DFT results

| Compound | Symmetry | System | Functional | Result |
|---|---|---|---|---|
| rhombohedral Al2Ga3In2P7 | R3m | +1.5% uniaxial deformation along [1-100], cell otherwise fixed | DFT-r2SCAN | mean distance to the nearest neighbour 2.390 Å; shortest distance from Ga to its first shell of neighbours 2.356 Å; longest distance from Ga to its first shell of neighbours 2.427 Å |
| triclinic Co13Pd2 | P-1 | - | DFT-r2SCAN | density of states within about 0.4 eV of the Fermi level 0.842 states/eV per atom; spin polarisation near the Fermi level -70.19 %; largest spin moment on one atom 1.993 μB |